DFT (r2SCAN) gives Na₂LaHgF₈ in P-1 a shortest Hg–F distance of 2.08 Å, a shortest Na–F distance of 2.32 Å and a shortest La–F distance of 2.35 Å. DFT (r2SCAN) gives ZrPd₂Au₆ in C2/m an unscreened Drude plasma energy of 4.33 eV, a minimum unscreened ħω_p over polarizations of 4.25 eV, a solar absorptance at zero transmittance of 40 %, a T_vis of a 10 nm film of 20 %, a spectral width of the indefinite-permittivity range of 0.00 eV and a ⟨ε2^inter⟩ (800–2500 nm) of 37.